DFT results

Q: What does DFT-r2SCAN give for a Ga atom (bonded to 5 O; to 6 O without the defect; 2.35 Å from the defect) at interstitial H (charge -1; as a hydroxyl; nearest metals Zn at 2.2 Å, Zn at 2.3 Å, Ga at 2.4 Å, In at 2.7 Å and In at 3.0 Å) in amorphous InGaZnO4 (a-InGaZnO4) (remark: not checked against measurements; a learned potential made the glass; it may ionize in a larger cell; metals trap two of the electrons, and in HSE06 such forms are almost never as stable as charge +1; includes a lasting rearrangement of the glass; without the cell's charged background, about 0.2 eV higher per unit of positive charge; with the core hole its sign may differ)?
A: The initial-state ΔBE(Ga 1s) vs. the Ga mean in the defect-free film is -0.05 eV and the change in the atom's initial-state Ga 1s binding energy on introducing the defect is 0.03 eV.